First-principles data

| crystal | space group | system | method | remark | ¹⁷⁷Hf isotropic hyperfine parameter a_iso [MHz] | ¹⁷⁷Hf dipolar HFC A_dip (A∥ = A_iso + 2A_dip) [MHz] |
|---|---|---|---|---|---|---|
| monoclinic HfO2 | P21/c | Al on Hf's site next to a vacancy of O, charge +2, spin 1/2, on the O site with 3 Hf at a mean 2.08 Å, about C1 symmetry, nucleus: Hf with 7 O at 2.03 to 2.26 Å, 4.32 Å from the atom with the most spin | PBEsol on HSE06 geometries | the isotropic part lacks core polarization | 5.57 | 2.23 |